r²SCAN run on FeCoB [Fmmm], (101) surface finished: workfunction = 4.22 eV
r²SCAN run on VIrK2O6 [Fm-3m, #225] finished: heat of formation = -1.75 eV/atom